Simulation summary

When In4AlSbAs4 (P1) is calculated with PET-OMat-S (machine-learned potential), the formation energy from the elements is -0.24 eV atom⁻¹.

When β-Sn3N4 (P63/m) is calculated with mBJ, the effective mass of electrons is 0.17 m_e.